Computed values

trigonal Ge6SSe4Te (P3m1, no. 156); r2SCAN; cell parameter a: 3.940 Å; unit cell dimension c: 21.35 Å; density ρ: 5.274 g/cm³; avg. NN distance rNN: 2.639 Å